DFT results

According to r2SCAN+rVV10, GeSbSe₂Br (space group R3m) has a volume of 27.4 Å³/atom.
According to r2SCAN+rVV10, Tl₂SiSe₃ (space group P1̄) has a volume of 28.5 Å³/atom.
At the r2SCAN+rVV10 level, cubic antiperovskite Li₃HS shows a calculated band gap of 4.94 eV.
According to r2SCAN, for the best-conducting or the mean polarisation, KNa₂Zn₂Sb₄ (space group P4/nmm) has an energy of the lowest plasmon for the best-conducting or the mean polarisation of 1.99 eV.
At the r²SCAN level, Sc₄Ru₇Ge₆ (space group Im3̄m) shows a density of 8.24 g/cm³, an energy above competing phases of 12 meV/atom, a cohesive energy of 5.56 eV/atom and a states at Fermi level of 0.67 per eV per atom.
According to r2SCAN+rVV10, CsLa₂CuSe₄ (space group Cmcm) has a share of the heat-carrying phonons' scattering that is by four-phonon collisions at 300 K by the Boltzmann equation in r2SCAN of 11 % and a lattice thermal conductivity in its best direction at 300 K by the Boltzmann equation in r2SCAN of 2.58 W/(m K).
At the r2SCAN+rVV10 level, Na₅LiB₂P₄ (space group P1̄) shows a formation energy of -0.48 eV/atom.
At the PBE level, ScMo₃C₄ (space group P3̄m1) shows a formation energy of -0.15 eV/atom.
According to r²SCAN, Li10B8C (space group P-6m2) has a density of 1.47 g/cm³, an energy above competing phases of 49 meV/atom, a cohesive energy of 4.04 eV/atom and a states at Fermi level of 0.15 per eV per atom.
At the HSE06+D3 level, YAsBr₆ (space group R3) shows a net magnetic moment of 0.00 μB/atom.
At the linear response in r2SCAN level, MgAl₂B₆ (space group P6/mmm) shows an electron-phonon coupling λ of 0.25.
At the HSE06 level, Sn₃SeS₂ (space group P2₁/c) shows a calculated band gap of 1.32 eV.
According to r²SCAN, TiNiSi (space group F-43m) has a net magnetic moment of 0.00 μB/atom.
At the r²SCAN level, CrBe₂ (space group P6₃/mmc) shows a highest vibration at Γ, without the longitudinal shift of 797 cm⁻¹, a lowest optical vibration of 215 cm⁻¹ and a root-mean-square frequency of the vibrations of 476 cm⁻¹.
At the r2SCAN+rVV10 level, BaBi₇Te₂ (space group R3̄m) shows a volume of 35.6 Å³/atom.
According to r²SCAN, K₂AuNbO₄ (space group Amm2) has a formation energy of -2.09 eV/atom.
At the r2SCAN+rVV10 level, TlPd₃O₄ (space group Fm3̄m) shows a volume of 13.8 Å³/atom.
According to r²SCAN, Th₃PtCd₅ (space group P6̄) has a formation energy of -0.45 eV/atom.
According to r2SCAN+U fit to orders, Li₃FeF₆ (space group R3) (transition: Néel) has a Curie-Weiss temperature by the fit to orders of 0.0 K, a magnon bandwidth by the fit to orders of 0.000 meV and a magnon speed by the fit to orders of 0.1 km/s.
According to r²SCAN, SrZn₂Ge₂O₇ (space group Pmn2₁) has a volume of 14.1 Å³/atom.
At the r²SCAN level, K₄Nb₃SbO₁₂ (space group R3m) shows a net magnetic moment of 0.00 μB/atom.
According to r²SCAN, Sc₄O₄(OH)₃F (space group Pm) has a net magnetic moment of 0.00 μB/atom.
At the r²SCAN level, CsNbWO6 (space group Ima2) shows an electronic permittivity of 4.70, a lowest optical vibration at Γ of 25 cm⁻¹, a highest vibration at Γ, with the longitudinal shift of 965 cm⁻¹ and a mean frequency of the polar vibrations of 30 cm⁻¹.
According to r2SCAN+rVV10, HgBrCl (space group Cmc2₁) has a density of 5.93 g/cm³, an energy above competing phases of 6 meV/atom and a cohesive energy of 1.87 eV/atom. Measurements on HgBrCl (phase not stated) find a density of 5.72 g/cm³.